First-principles data

Compound & Symmetry & Functional & Bulk modulus [GPa] \\
\hline
Mn2CoZn2 & I4/mmm & r²SCAN & 117 \\
MgBeSi2N4 & I-4 & GGA-PBE & 193 \\